{"compound": "KCd(CO3)F", "space_group": "P-6c2", "method": "r2SCAN", "net magnetization [μB/atom]": 0.00}
{"compound": "Cr2CdTe4", "space_group": "Fd-3m", "method": "r²SCANh", "largest site-resolved magnetic moment [μ_B]": 3.26, "μ_0M_s [T]": 0.35}
{"compound": "Pa4Sb3", "space_group": "I-43d", "method": "r2SCAN", "remark": "the magnetic order is undecided", "net magnetization [μB/atom]": 0.00}
{"compound": "NiCuO2", "space_group": "P4/mmm", "method": "r²SCAN+U", "calculated density [g/cm^3]": 6.99, "ΔE vs. competing phases [meV atom⁻¹]": 96, "total density of states (TDOS) at E_F [per eV per atom]": 0.35}
{"compound": "LiNi2B", "space_group": "R-3m", "method": "r2SCAN", "net magnetization [μB/atom]": 0.00}
{"compound": "ν-dysprosium borate", "space_group": "P-1", "method": "r2SCAN", "remark": "4f moments left out", "net magnetization [μB/atom]": 0.00}
{"compound": "CaSiB3", "space_group": "I41/amd", "method": "r2SCAN", "net magnetization [μB/atom]": 0.00}
{"compound": "potassium hexahydridoaluminate", "space_group": "P21/c", "method": "HSE06", "net magnetization [μB/atom]": 0.00}
{"compound": "CrCs2I4", "space_group": "P21/m", "method": "r²SCAN+rVV10", "calculated density [g/cm^3]": 4.25, "ΔE vs. competing phases [meV atom⁻¹]": 72, "cohesive energy [eV per atom]": 2.81}
{"compound": "tantalum oxytrifluoride", "space_group": "Immm", "method": "r²SCAN+rVV10", "volume [Å3/atom]": 12.6}
{"compound": "Ni3Co4O9", "space_group": "Imm2", "method": "r²SCAN+U", "enthalpy of formation [eV per atom]": -1.11}
{"compound": "MoCrF5", "space_group": "P-1", "method": "r²SCAN+U", "calculated density [g/cm^3]": 3.92, "ΔE vs. competing phases [meV atom⁻¹]": 173}